First-principles data

zinc-blende GaAs [F-43m], Ga on As's site next to Ga on As's site, charge 0, spin 1, about Cs symmetry, nucleus: Ga with 4 As at 2.45 to 2.47 Å, 6.13 Å from the atom with the most spin by DD-PBE0 on HSE06 geometries (remark: the ground state is unsure) → net spin on the atom (in its Voronoi cell) 0.037 electrons
Ag [Fm$\bar{3}$m], vacancy-assisted Na migration, Ag-site substitutional–vacancy pair, vacancy also on the Ag site by PBEsol on r²SCAN geometries (remark: the same calculation in r2SCAN missed its lab check on differences between solutes) → activation energy of diffusion with equilibrium vacancies 1.55 eV, activation energy of diffusion at a fixed vacancy concentration 0.56 eV
NbN [P$\bar{6}$m2], vacancy-assisted K migration, Nb-site substitutional–vacancy pair, vacancy also on the Nb site by optB86b-vdW on r²SCAN geometries (remark: the same calculation in r2SCAN missed its lab check; a structure wasn't relaxed in its final electronic state) → activation energy of diffusion at a fixed vacancy concentration 2.28 eV
Ge(110) surface with all other sites capped by H, band of the bend of GeH bonded to three Ge (4 modes per cell) beside the reacting site before the step H2S(g) → SH* + H* (at two bonded surface atoms (bare Ge and bare Ge)), lateral cell size 1.4 nm² by rev-vdW-DF2 → harmonic wavenumber (intensity-weighted mean) 542 cm-1
F$_{2}$ adsorbate on a fluorinated anatase TiO$_{2}$(101) slab with 5.2 nm⁻² terminal F and 5.2 nm⁻² bridging F, molecular adsorption, coverage 0.86 nm⁻² by HSE06-D3//r²SCAN+rVV10 (remark: not checked against measurements; at best metastable, as a reacted form is lower in r2SCAN+rVV10) → adsorption energy (negative if bound) -0.07 eV
O(2×2)/Ru(0001) surface with hcp-site O at 1/4 ML coverage, O atom (bonded to N) of intact adsorbed Co(CO)3(NO), θ = 0.99 nm⁻² by r²SCAN ΔSCF on r²SCAN+rVV10 geometries (remark: not checked against measurements) → core-level O 1s binding-energy shift (relative to O bonded to N in gaseous Co(CO)3(NO), after adding the adsorbate-free surface's work function) -2.46 eV, initial-state part of the O 1s shift (relative to O bonded to N in gaseous Co(CO)3(NO), after adding the adsorbate-free surface's work function) 0.39 eV, final-state (screening) part of the O 1s shift (relative to O bonded to N in gaseous Co(CO)3(NO), after adding the adsorbate-free surface's work function) -2.85 eV
AlH(CH$_{3}$)$_{2}$Cl* + NiCl* → AlH(CH$_{3}$)Cl* + Ni(CH$_{3}$)Cl* on NiAl(100) (Al termination) by harmonic transition-state theory on rev-vdW-DF2 (remark: this method missed its lab check on barriers) → log10 of the backward rate constant in s⁻¹ (300 °C, per site at unit coverages) 4.7
bare W(110), I atom (bonded to 3 W of the surface; one of 4 alike) of reacted SiI4 (split into Si (on W) and 4 × I (on W)), coverage 0.88 per nm² by RPBE ΔSCF on r²SCAN+rVV10 geometries (remark: not checked against measurements; other products may be lower) → core-level I 3d5/2 binding-energy shift (relative to I bonded to Si in gaseous SiI4, after adding the adsorbate-free surface's work function) -1.57 eV
cubic Y$_{2}$O$_{3}$, Si at the Y position complexed with a vacancy on the Y sublattice, charge -1, spin 1/2, on the Y site with 6 O at a mean 2.28 Å and the Y site with 6 O at a mean 2.28 Å, about C1 symmetry, nucleus: Y with 6 O at 2.20 to 2.55 Å, 2.21 Å from the atom with the most spin by HSE06 (remark: this charge is never the stable one; the isotropic part lacks core polarization) → principal ⁸⁹Y hyperfine value (smallest in size) 7.69 MHz, principal ⁸⁹Y hyperfine value (middle in size) 8.49 MHz, principal ⁸⁹Y hyperfine value (largest in size) 8.76 MHz
InGaAs2, recoiling As atom, CuAu-ordered zinc blende structure, bonded to 2 Ga and 2 In, 144-atom cell at 0 K, kicked about 3° off [1-1-1], 66° from pointing at a bonded neighbour, on a line that passes 2.3 Å from the As atom 3.7 Å ahead, one trajectory after a recoil of 10.9 eV by r²SCAN molecular dynamics → number of vacant As sites left 1, number of vacant Ga sites left 0.00, number of vacant In sites left 0.00, number of atoms left out of place (interstitial, shifted or on another element's site) 3, number of atoms that took a like atom's site 0.00, final distance of the struck atom from its site 5.2 Å
cyclo[C(CH3)CH2CH2CHCH] adsorbed on Al-terminated D023-ZrAl3(110) by r²SCAN+rVV10//rev-vdW-DF2 (remark: the same calculation in rev-vdW-DF2 missed its lab check) → formation energy (against CH4(g) and H2(g)) 5.42 eV
SiO$_{2}$/Si(110) interface, interstitial H (charge -1; 1.3 Å into the amorphous SiO2 from the interface; nearest its centre are H at 0.0 Å, Si at 1.5 Å and H at 2.3 Å) in a stack by PBEsol on HSE06 geometries (remark: atoms' shifts narrowly missed their lab check; one small model of the interface) → initial-state Si 2p binding-energy shift caused by the defect (one atom 3.9 Å from the defect's centre) -0.23 eV
gas-phase ligand exchange Hf(N(CH3)2)3Cp + Al(CH3)3 → Hf(N(CH3)2)2(CH3)Cp + Al(N(CH3)2)(CH3)2 by ωB97X-D3(BJ) → reaction entropy at 298 K and 1 bar -2.3 J/(mol K), zero-point contribution to the reaction enthalpy 3.3 kJ/mol
δ-ZnCl2(100), reaction Zn(tfac)* + Cl* + Htfac(g) → Zn(tfac)2* + HCl(g) (tfac = trifluoroacetylacetonate) at a top Zn atom (originally bonded to 4 Cl), 1.82 nm² cell by ωB97M-V//r²SCAN+rVV10 (remark: not checked against measurements; a state may be metastable) → reaction energy of the ligand's uptake 0.38 eV
O diffusion along the coincidence interface between Mo (110) and the N-terminated (111) face of TiN, lattices matched 14:13 by surface cells, in-plane rotation 0.8°, TiN lattice strained to fit by 0.2% and -2.7% by PBEsol (remark: the same calculation in r2SCAN missed its lab check; an idealized interface) → activation energy including any defect formation (along [-111]) 1.70 eV, activation energy including any defect formation (along [1-12]) 1.70 eV
amorphous Ga-Zn-O with Ga:Zn = 1:5, Zn atom (with a share of the trapped electrons; neighbours O at 1.96, 2.06 and 2.20 Å; nearest metal Zn at 2.42 Å; 2.44 Å from the defect) at interstitial H (charge -1; as a hydroxyl; nearest metals Zn at 2.3 Å, Zn at 2.3 Å, Zn at 2.4 Å, Zn at 2.6 Å and Zn at 2.9 Å) by LAK ΔSCF on r²SCAN geometries (remark: not checked against measurements; a learned potential made the glass; it may ionize in a larger cell; metals trap two of the electrons, and in HSE06 such forms are almost never as stable as charge +1; includes a lasting rearrangement of the glass; without the cell's charged background, about 0.2 eV higher per unit of positive charge) → core-level Zn 2p binding-energy shift (relative to its element's mean in the defect-free film) -0.66 eV
monoclinic ZrO2 [P21/c], Ga on Zr's site next to Nb on Zr's site, in its lowest form at each charge by r2SCAN (remark: the pair may not be bound; the supercell may bias an open shell's anisotropy; not checked against measurements) → slope of the formation energy with tensile biaxial strain in the (001) plane (charge -2, Fermi level at the valence band top) 44 meV/%, slope of the formation energy with tensile strain under uniaxial stress along [100] (charge -2, Fermi level at the valence band top) -69 meV/%
Si$_{0.5}$Ge$_{0.5}$(100)-p(2×2) (clean, asymmetric-dimer model), C atom (bonded to 3 H and N; one of 2 alike) of intact adsorbed SiMe3(NMe2), θ = 0.82 nm⁻² by r²SCAN on r²SCAN+rVV10 geometries (remark: one random arrangement of the alloy) → Bader charge of C (ground state) 0.22 e, Bader charge of C (with the core hole, counting its charge) -0.84 e, adsorbate's gain of Bader electrons with the core hole (which overstates the charge transfer) 0.21
gas-phase protonolysis TS for Mo(CH$_{3}$O)Cl$_{4}$ + CH$_{3}$OH → Mo(CH$_{3}$O)$_{2}$Cl$_{3}$ + HCl, on the doublet surface by ωB97X-D3(BJ) → H-Cl distance (forming bond) 1.42 Å, H-Cl Mayer bond order (forming bond) 0.68
Ni impurity in the bcc-Mo Σ3(110) twist GB, substitutional at the most open Mo site, one solute per 0.84 nm² by r2SCAN (remark: this method missed its lab check) → segregation energy from a substitutional site in bulk Mo (negative if bound) -0.14 eV
PbZrO$_{3}$ [Pbam], Si at the Pb position, site 4g, CN = 4 (O), d$_{avg}$ = 2.50 Å by HSE06 (remark: a charge may not be stable; a lower state may be missing; the carriers may be the host's own; the host's gap is unsure) → transition level above valence band (0/-2) 3.79 eV, transition level below conduction band (0/-2) 0.13 eV
Si$_{3}$Ge (space group P-4m2) in which O replaces 6.25% of the Ge atoms (7.5×10²⁰ cm⁻³), ordered alloy, periodic array of neutral dopants, at the undoped r2SCAN lattice, site symmetry mm2, no spin-orbit coupling by HSE06 on r²SCAN geometries (remark: not checked against measurements) → dopant scattering potential for electrons (rms matrix element times cell volume, between states 0.57 Å⁻¹ apart and 0.21 eV from the band edge) 15 eV Å³
InAlP$_{2}$ (space group P-4m2) in which Si replaces 6.25% of the In atoms (6.8×10²⁰ cm⁻³), ordered alloy, neutral dopants in a periodic supercell, undoped r2SCAN lattice parameters, without SOC by r2SCAN (remark: the same calculation in HSE06 missed its lab check; the sampled k-points may miss some valleys) → optical effective mass (undoped host with as many electrons in jellium) 0.427 m_e, unscreened plasma energy (undoped host with as many electrons in jellium) 1.48 eV
hydroxylated β-Ga2O3(010), with 5.8 terminal OH and 5.8 bridging OH per nm², N atom (in C8H26HfN4; bonded to 2 C and Hf; one of 2 alike) of reacted Hf(NMe2)4 (turned into C8H26HfN4 (with H2 from the slab, on O)), coverage 0.73 per nm² by r²SCAN ΔSCF on r²SCAN+rVV10 geometries (remark: not checked against measurements; other products may be lower) → core-level N 1s binding-energy shift (relative to N bonded to 2 C and Hf in gaseous Hf(NMe2)4) -0.10 eV, initial-state part of the N 1s shift (relative to N bonded to 2 C and Hf in gaseous Hf(NMe2)4) 0.73 eV, final-state (screening) part of the N 1s shift (relative to N bonded to 2 C and Hf in gaseous Hf(NMe2)4) -0.83 eV
the reaction Si2H6* → SiH3SiH2* + H* on Ru/Si-terminated CsCl-type RuSi(110) precovered with 2.1 tmm per nm², 0.97 nm² cell, tmm: trimethylenemethane by harmonic transition-state theory on RPBE//rev-vdW-DF2 (remark: an adsorbate has partly split; it may split as it lands) → log10 of the forward rate constant in s⁻¹ (200 °C) 7.9, log10 of the forward rate constant in s⁻¹ (300 °C) 8.8, log10 of the forward rate constant in s⁻¹ (400 °C) 9.5
CdTe, Os at the Cd position, total magnetization (μB): 2 for q = 0, 3 for q = -1 by r2SCAN (remark: the spin is unsure; such values missed their lab check) → relaxation energy (charge 0, from the geometry of charge -1) 0.18 eV, Huang Rhys factor (charge 0, from the geometry of charge -1) 20, effective phonon energy (charge 0, along the 0/-1 configuration coordinate) 8 meV, relaxation energy (charge -1, from the geometry of charge 0) 0.19 eV, Huang Rhys factor (charge -1, from the geometry of charge 0) 20, effective phonon energy (charge -1, along the 0/-1 configuration coordinate) 8 meV
lone Sn adatom at a square-microfaceted A step on Ti(0001) by transition-state theory on PBEsol (remark: the same calculation in r2SCAN+rVV10 missed its lab check on barriers; the prefactor is assumed, and may be tenfold off) → rate per path of descending the step by exchange (25 °C) 3.6e+09 s⁻¹, rate per path of descending the step by exchange (100 °C) 1.2e+10 s⁻¹, rate per path of descending the step by exchange (250 °C) 5.1e+10 s⁻¹
[Zr(H$_{2}$PO$_{4}$)(OH)(H$_{2}$O)$_{6}$]²⁺ + H$_{3}$PO$_{4}$ ⇌ [Zr(H$_{2}$PO$_{4}$)$_{2}$(H$_{2}$O)$_{6}$]²⁺ + H$_{2}$O in water, ligand, in any protonation state: phosphate by PBE0-D3(BJ)/SMD//B3LYP-D4 with no outer waters (remark: not checked against measurements, and ωB97M-V/SMD's mean absolute error on binding constants is 9.3 log units) → log10 of the equilibrium constant at 25 °C 9.0
antipolar Pbca phase of ZrO$_{2}$ with Ga substituted on 12.5% of the cation sites and 3.12% of the O sites vacant for charge compensation, 0% biaxial strain relative to the polar phase's (111) plane, lowest-energy orientation for this phase, one Zr$_{28}$Ga$_{4}$O$_{62}$ SQS cell by r²SCAN+rVV10 → volume per cation site 33.38 Å³, mean in-plane stress (positive if tensile) 2.7 GPa
amorphous In-Ga-Zn oxide (In:Ga:Zn = 5:1:3), O atom (bonded to 3 In and 1 Zn at 2.11 to 2.30 Å), defect-free, quenched sample 5 by r²SCAN with semicore states (remark: such values missed their lab check; a learned potential made the glass) → quadrupole coupling C_Q of ¹⁷O 3.32 MHz
Ru_3 adsorbed on C54-phase TiSi$_{2}$(001), clean surface, lowest-energy structure found, surface reactions included by PBEsol (remark: the same calculation in r2SCAN+rVV10 missed its lab check; may include a change of the surface itself; it reacts with the surface, and a lower structure may well be missing; the thin slab distorts; the surface is metastable, as it has a lower form) → binding energy per atom against isolated adatoms (positive if bound) 0.45 eV, energy per atom relative to the bulk metal -1.11 eV, binding energy per atom against free atoms (positive if bound) 8.88 eV
GaN, Fe at the Ga position complexed with In at the Ga position, charge 0, spin 5/2, about Cs symmetry, nucleus: In with 4 N at 2.10 to 2.11 Å, part of the defect, 3.21 Å from the atom with the most spin by HSE06 (remark: the isotropic part lacks core polarization) → principal ¹¹⁵In hyperfine value (smallest in size) 4.84 MHz, principal ¹¹⁵In hyperfine value (middle in size) 5.55 MHz, principal ¹¹⁵In hyperfine value (largest in size) 9.78 MHz